Computed values

| crystal | space group | system | theory | volume [A^3/atom] |
|---|---|---|---|---|
| WC-type molybdenum monocarbide | - | under uniaxial strain of -1% in the [1-100] direction | MACE-MPA-0 (machine-learned potential) | 10 |
| HfRh5 | Cmmm | - | r2SCAN | 15 |
| tetragonal MoRu3Si2 | P4/mmm | - | r²SCAN-L | 13 |
| trigonal Ba3MgFe2O9 | P-3m1 | - | HSE06 | 12 |